Calculated properties

Formula, Symmetry, Case, Functional, Remark, Result
3C-SiC, F-43m, "Cu on Si's site, 3C polytype, charge +1, spin 1, about C3v symmetry, nucleus: C with 3 Si at 1.87 to 1.89 Å and 1 Cu at 2.00 Å, 2.0 Å from the atom with the most spin, mean of 3 alike", r2SCAN on HSE06 geometries, in a test radical the isotropic part was over 25% off the all-electron value, ¹³C Fermi contact term a 32.2 MHz; b(¹³C) (where A∥ = a + 2b) 16.0 MHz
C, Fd-3m, "Be on C's site next to a vacancy of C, charge -3, spin 1/2, about Cs symmetry, nucleus: C with 4 C at 1.49 to 1.55 Å, 1.49 Å from the atom with the most spin, mean of 2 alike", PBEsol on HSE06 geometries, not a gapped ground state in this method, ¹³C Fermi contact term a -6.72 MHz; b(¹³C) (where A∥ = a + 2b) 0.82 MHz; net spin within the atom's Voronoi cell 0.002 electrons